reaction CH3OH* → CH3* + OH* on Ru(0001) precovered with 1.9 (Cp) per nm², slab cell with a surface area of 1.59 nm²
functional: rev-vdW-DF2
remark: not checked against measurements
reaction energy (each species adsorbed separately): -0.89 eV

the aqueous equilibrium [NbO(H3SiO4)(OH)2(H2O)2] + H4SiO4 ⇌ [NbO(H3SiO4)2(OH)(H2O)2] + H2O, ligand, in any protonation state: silicate
functional: PBE0-D3(BJ)/SMD//B3LYP-D4 with no outer waters
remark: not checked against measurements, and ωB97M-V/SMD's mean absolute error on binding constants is 9.3 log units
log10 of the equilibrium constant at 25 °C: 2.1

wurtzite AlN co-doped with Ti on 2.08% of cation sites and C on 2.08% of anion sites, zero stress, single Al47TiCN47 SQS, homogeneous polarization switching via the nonpolar h-BN-like phase
functional: HSE06 on r²SCAN+rVV10 geometries
remark: not checked against measurements
switching barrier: 212.3 meV per formula unit

diamond (carbon), substitutional Pt, charge +1, spin 1/2, about C3v symmetry, nucleus: C with 4 C at 1.52 to 1.55 Å, 5.45 Å from the atom with the most spin, mean of 3 alike
functional: DFT-HSE06
isotropic ¹³C hyperfine coupling a: 10.7 MHz
axial ¹³C hyperfine coupling b (A∥ = a + 2b): 1.35 MHz
net spin on the atom (in its Voronoi cell): 0.010 electrons
net s spin on the atom (in its PAW sphere): 0.002 electrons
net p spin on the atom (in its PAW sphere): 0.006 electrons

tantalum monocarbide (Fm-3m, no. 225), interstitial He (He_{i}) diffusion, helium pressure of 1 bar, dilute limit assumed, ignoring compound formation
functional: r²SCAN+rVV10 + harmonic transition-state theory on rescaled r²SCAN geometries and vibrations
remark: not checked against measurements; the barrier differs much at the rougher settings that chose the path
log10 of the permeability in atoms/(m s) (100 °C): -74.0
log10 of the permeability in atoms/(m s) (400 °C): -33.7
log10 of the permeability in atoms/(m s) (800 °C): -15.1

ZrSiO4 (I41/amd), F on O's site next to P on Si's site, charge -1, spin 1/2, about C1 symmetry, nucleus: O with 1 Si at 1.62 Å and 2 Zr at 2.21 to 2.24 Å, 5.65 Å from the atom with the most spin
functional: r²SCAN on HSE06 geometries
remark: this charge is never the stable one; in a test radical the isotropic part was over 25% off the all-electron value
isotropic ¹⁷O hyperfine coupling a: -8.61 MHz
axial ¹⁷O hyperfine coupling b (A∥ = a + 2b): -0.62 MHz

hydroxylated monoclinic ZrO2(-111), with 4.5 bridging OH per nm², C atom (bonded to 2 O and C, and to O of the surface) of intact adsorbed CF3COOH, coverage 0.75 per nm²
functional: r²SCAN ΔSCF on r²SCAN+rVV10 geometries
remark: its lab check passed, but had no case like this; at best metastable, as a reacted form is lower; a bond of the surface opens
core-level C 1s binding energy (from the vacuum level of the adsorbate-free surface, calibrated to one measured line): 294.15 eV

amorphous In-Ga-Zn oxide (In:Ga:Zn = 2:1:1), Ga atom (bonded to 6 O; 3.47 Å from the defect) at two interstitial H from a split H2 (charge 0; as one H on metal and a hydroxyl; the metals nearest to either H are In at 1.7 Å, Zn at 2.5 Å, Ga at 2.6 Å, In at 2.6 Å and Ga at 3.0 Å)
functional: HSE06 on r²SCAN geometries
remark: such values missed their lab check; a learned potential made the glass; the structure isn't a minimum in HSE06
quadrupole coupling C_Q of ⁷¹Ga: -23.0 MHz

low-cristobalite SiO2(101) (single-silanol coverage: 4.9 nm⁻²), band of the Si-O stretch of OH bonded to Si (mixed with the bend of OH bonded to Si; motion of the slab's own bonds; the lower in wavenumber of 2 such; 2 modes per cell) at the reacting site before the step O-MoOCl3* + NH3 → O-MoOCl2(NH2)* + HCl (earlier: MoOCl4 binds at O-H and loses Cl as HCl), 1.6 nm² per periodic cell
functional: DFT-PBEsol
remark: not checked against measurements; less sure, as it couples to atoms that were held; rough, from few k-points
infrared intensity (per cell, summed over both in-plane directions): 820 km/mol

aqueous oxidation of the Si-Si bond of SiF3-SiH2CH3 (a cluster model of carbon-doped silicon) by HO2⁻, stepwise oxidation mechanism, 3 additional explicit waters, etchant concentration 1 mol/L
functional: LC-ωPBE-D3(BJ)/SMD//B3LYP-D4
remark: this method missed its lab check
Gibbs energy of the reactant complex relative to the separated reactants (25 °C): 18.0 kJ/mol
Gibbs energy of the intermediate relative to the separated reactants (adduct, 25 °C): -40.6 kJ/mol
Gibbs energy of the second transition state relative to the separated reactants (Si-O forms, Si-Si breaks and O-O breaks, 25 °C): 10.7 kJ/mol
Gibbs energy of the product complex relative to the separated reactants (25 °C): -603.1 kJ/mol

(OH + H)/AlN(10-10) (one Al-OH bond per top Al, one N-H bond per top N), Cl atom (in Cl5Si2; bonded to Si; one of 5 alike) of the adsorbed product of the step O-H* + Si2Cl6 → O-Si(SiCl3)Cl2* + HCl (SiCl3 = trichlorosilyl), 1.08 nm⁻² coverage
functional: r²SCAN on r²SCAN+rVV10 geometries
remark: the surface is metastable, as it has a lower form; the product may have lower forms
Bader charge of Cl (ground state): -0.75 e
Bader charge of Cl (with the core hole, counting its charge): 0.00 e
adsorbate's gain of Bader electrons with the core hole (which overstates the charge transfer): 0.12
range of the initial-state Cl 2p3/2 shifts over the like atoms (highest less lowest): 0.22 eV

the aqueous cleavage of the Si-O bond of Si(OSiH3)F2-OSiH3 (a cluster model of SiO2) by H3PO4 with H3O⁺, 3 further explicit waters, etchant at 1 mol/L, its parts already together, associative path
functional: ωB97M-V/C-PCM//B3LYP-D4
remark: this method missed its lab check
Gibbs energy barrier at 25 °C (largest rise from the reactants or any minimum reached first): 93.0 kJ/mol
log10 of the Eyring rate per bond in s⁻¹ (25 °C, 1 mol/L of preassociated etchant): -3.5

[Ba(HO2)(OH)(H2O)6] in water, distorted square antiprismatic, singlet, ligand bound by 1 OH, protonated at coordinated O; ligand, in any protonation state: peroxide
functional: B3LYP-D4/C-PCM with no outer waters
bond length from Ba to the ligand's OH: 2.878 Å
bond length from Ba to hydroxide: 2.619 Å
shortest bond length from Ba to water: 2.792 Å
longest bond length from Ba to water: 2.945 Å

ordered Ga0.875Al0.125As (F-43m, no. 216), C at an interstitial site, ordered structure, atoms exchanged with the bulk elements
functional: r²SCAN with HSE06 band edges
remark: a lower state may be missing; not checked against measurements
formation energy with Fermi level in mid gap: 4.62 eV
most stable charge with Fermi level in mid gap: 0.00 e

amorphous In-Ga-Zn oxide (In:Ga:Zn = 1:2:1), In atom (with a share of the trapped electrons; neighbours O at 2.16, 2.28 and 2.52 Å; nearest metal Ga at 3.02 Å; 2.48 Å from the defect) at interstitial H (charge -1; as a hydroxyl; nearest metals In at 2.5 Å, Zn at 2.6 Å, In at 2.7 Å, In at 2.7 Å and Zn at 2.8 Å)
functional: DFT-r2SCAN
remark: a learned potential made the glass; it may ionize in a larger cell; metals trap two of the electrons, and in HSE06 such forms are almost never as stable as charge +1; includes a lasting rearrangement of the glass
gain of s electrons in the atom's sphere (relative to the same atom without the defect): 0.37

Ag at the CSL interface of Mo(110) with two graphene layers, solute density one per 1.12 nm², 16:22 coincidence cell, 6.2° rotation, graphene strained by -0.1% and -2.6%
functional: r²SCAN+rVV10
remark: the same calculation in r2SCAN missed its lab check; an idealized interface, with no sites tried inside the graphene
Rice-Wang change in the work of separation per solute atom (negative if embrittling) (solute on the graphene fracture surface): 2.26 eV
change in the work of separation per area (solute on the graphene fracture surface): 0.32 J/m²

elementary step SiF4* → SiF3* + F* on RuSi(110) (CsCl structure, Ru/Si termination) precovered with 14.4 Si nm⁻², slab cell with a surface area of 0.97 nm²
functional: optB88-vdW//rev-vdW-DF2
remark: not checked against measurements; the surface itself rearranges
reaction energy (each species adsorbed separately): -0.33 eV

Ta2AlC (P63/mmc, no. 194), vacancy-mediated migration of Ni, replacing aluminum, with an aluminum-site vacancy as its partner
functional: optB86b-vdW on r²SCAN geometries
remark: not checked against measurements; a lower path may be missing; activation energies built on it missed their lab check
migration barrier (within the (001) plane): 0.65 eV
top of the highest hop in which the guest moves (above the lowest guest-vacancy pair): 0.60 eV

TaN(10-11) surface reaction CH3O* → HCHO* + H* (ε phase, N-terminated slab)
functional: harmonic transition-state theory on rev-vdW-DF2
remark: this method missed its lab check on barriers
log10 of the forward rate constant in s⁻¹ (200 °C): 1.2
log10 of the forward rate constant in s⁻¹ (300 °C): 3.2
log10 of the forward rate constant in s⁻¹ (400 °C): 4.6
log10 of the backward rate constant in s⁻¹ (300 °C, per site at unit coverages): -2.9

bare GaN(10-10) surface, ordered monolayer of the carboxylic acid C12H22O2 (R-COOH → RCOO* + H*, R = undec-10-enyl, H* on a surface anion), coverage 4.06 molecules nm⁻², 2 per surface cell
functional: rev-vdW-DF2
remark: this kind of calculation missed its lab check; such tilts were far too large
mean tilt of the tails from the surface normal: 44 degrees

gaseous SiFBr, name: bromofluorosilylene
functional: binary-encounter-Bethe (BEB) theory on G0W0 levels//ωB97X-D3(BJ)
remark: not checked against measurements
total electron-impact ionization cross section at 100 eV: 7.98 Å²
total electron-impact ionization cross section at 200 eV: 6.23 Å²
total electron-impact ionization cross section at 500 eV: 3.63 Å²
total electron-impact ionization cross section at 1000 eV: 2.19 Å²

In-Ga-Zn oxide (amorphous, 2:1:3 metal atomic ratio), O atom (bonded to 1 In, 1 Ga and 2 Zn; 3.85 Å from the defect) at two interstitial H from a split H2 (charge 0; as one H on metal and a hydroxyl; the metals nearest to either H are Zn at 1.7 Å, Zn at 1.8 Å, Zn at 2.2 Å, In at 2.6 Å and In at 2.8 Å)
functional: LAK on r²SCAN geometries
remark: such values missed their lab check; a learned potential made the glass
quadrupole coupling C_Q of ¹⁷O: -3.02 MHz

fully OH-capped 4H-SiC(0001) surface, one OH per topmost Si, ordered monolayer of the aminosilane C6H17NSi (O-H* + R-SiMe2(NMe2) → O-SiMe2R* + HNMe2, R = ethyl), coverage 2.44 molecules nm⁻², 1 per surface cell
functional: optB88-vdW on rev-vdW-DF2 geometries
remark: not checked against measurements; on the hexagonally stacked one of this polytype's two terraces
reaction energy per molecule (from the uncoated surface and the gas, negative if favourable): -0.41 eV

α-Al2O3(1-102) (initially bare) at a coverage of 8.2 HF/nm², reaction HF(g) → HF(surface, split or whole), 1.22 nm² slab cell
functional: RPA@PBEsol//r²SCAN+rVV10
remark: not checked against measurements
mean reaction energy (from zero up to this coverage): -2.04 eV

nonpolar orthorhombic Pbcn polymorph of Hf0.5Zr0.5O2 at cation fractions of 6.25% Ba and 12.5% Nb, no applied stress, one SQS realization with cell contents Hf13Zr13Nb4Ba2O64
functional: HSE06 on r²SCAN+rVV10 geometries
remark: not checked against measurements
calculated band gap (counting any defect levels): 4.59 eV

the product complex of the gas-phase ligand exchange Rh(CH2CHCH2)3 + TiCl4 → Rh(CH2CHCH2)2Cl + Ti(CH2CHCH2)Cl3, singlet
functional: PBE0-D3(BJ)//ωB97X-D3(BJ)
remark: not checked against measurements
enthalpy at 298 K relative to the separated reactants: -23.9 kJ/mol

beta-gallia, complex formed by a substitutional Mg impurity at the Ga site and a substitutional Al impurity at the Ga site, -1 charge state, on the gallium site with 6 oxygen neighbors between 1.94 and 2.08 Å
functional: DFT-r2SCAN
Bader charge of Ga (one atom 2.9 Å from the defect's centre): 1.90 e
Bader charge of O (one atom 3.2 Å from the defect's centre): -1.39 e
Bader charge of O (mean over 2 atoms 3.3 Å from the defect's centre): -1.36 e
Bader charge of O (one atom 3.4 Å from the defect's centre): -1.34 e
Bader charge of Ga (one atom 4.0 Å from the defect's centre): 2.00 e
Bader charge of Ga (mean over 2 atoms 4.5 Å from the defect's centre): 1.99 e

bare InN(10-10) surface, reaction Al(CH3)3(g) → Al(CH3)2* + CH3* (dissociative adsorption; Al(CH3)2 goes to the N atom and CH3 to the In atom) at two top atoms that face each other across a trough (bare In and bare N), in-plane supercell area 1.61 nm²
functional: r²SCAN+rVV10
Bader charge of the reacting In atom at the transition state: 1.50 e
Bader charge of the reacting N atom at the transition state: -1.78 e
Bader charge of the reacting Al atom at the transition state: 2.40 e
Bader charge of the reacting C atom at the transition state: -0.59 e

TiC (Fm-3m), interstitial Cl, another low site, Cl takes a site of C and pushes that atom out, Cl next to 6 Ti and 5 C, host C displaced off the lattice sites, 0.05 Å from the nearest ideal C site
functional: RPBE on rescaled r²SCAN geometries
remark: not checked against measurements; the lowest interstitial has a host atom off its site, which may take a high barrier to reach
relative energy (above r2SCAN's most stable site, which has Cl next to 6 Ti and 4 C, host C displaced off the lattice sites; without zero-point energy): 0.04 eV

Ir_4 cluster on the clean m-WO3(001) surface, most stable configuration found, no reaction with the surface
functional: HSE06+D3(BJ)//r²SCAN+rVV10
remark: the same calculation in r2SCAN+rVV10 missed its lab check; an atom lies within the surface; the program warned about an electronic state
binding energy per atom against isolated adatoms (positive if bound): 1.28 eV

Al(N(CH3)2)(MeCp) adsorbed on Al-terminated D023-ZrAl3(110)
functional: RPBE//rev-vdW-DF2
remark: the same calculation in rev-vdW-DF2 missed its lab check
formation energy (against Al(s), CH4(g), NH3(g) and H2(g)): 8.38 eV

the reaction SiHCl3* → SiHCl2* + Cl* on Ni-terminated δ-Ni2Si(100) (axes b < a < c) precovered with 5.7 CO per nm², 1.05 nm² cell
functional: optB88-vdW//rev-vdW-DF2
remark: the same calculation in rev-vdW-DF2 missed its lab check on clean surfaces' barriers; the layer rearranges into a higher form than its reference, and a lower one may exist; the saddle has no imaginary mode on a rigid slab; the barrier may be too low, as DFT didn't follow the whole path
reverse activation barrier from the separately adsorbed products: 1.14 eV